According to HSE06 ΔSCF on r²SCAN+rVV10 geometries, a C atom (bonded to 3 H and C; one of 2 alike) of intact adsorbed acetylacetone (enol) on clean (100) surface of silicon with p(2×2) ordering of buckled dimers (coverage 0.85 × 10¹⁴ cm⁻²) (remark: not checked against measurements; at best metastable, as a reacted form is lower) has a C 1s chemical shift relative to C bonded to 3 H and C in gas-phase Hacac, mean of 2 such atoms of -1.39 eV.